Computed values

HSE06 on r²SCAN+rVV10 geometries predicts that TiO2:Ba,H (rutile, 1 Ba_Ti + 2 H_i in 8 f.u.) (lowest-energy config. found, stress = 0, SG Cm) (remark: not checked against measurements; the rutile cell is partly reconstructed) has a calculated band gap of 4.21 eV.
r²SCAN predicts that Ca-substituted Pbca Hf0.5Zr0.5O2 (antipolar orthorhombic), Ca/(all cations) = 3.12%, compensating O vacancy site fraction = 1.56% (ε_xx = ε_yy = +2% referred to the polar phase's (001) plane, this phase's own lowest-energy orientation, one SQS realization, Zr16Hf15CaO63) (remark: not checked against measurements) has a calculated band gap (counting any defect levels) of 4.41 eV.
HSE06 on r²SCAN+rVV10 geometries gives P6_3mc ZnO ((0001) film, in-plane biaxial strain -2%, best (lowest) unconstrained path found for reversing P in 48 f.u.) a calculated band gap (at the transition state) of 2.54 eV.
HSE06 on r²SCAN+rVV10 geometries gives w-AlN:In with In at 41.7% of cation sites (cell relaxed to zero stress, single Al28In20N48 SQS, lowest-energy polarization inversion path found with no imposed uniformity, 48 f.u.) a calculated band gap (at the transition state) of 2.48 eV.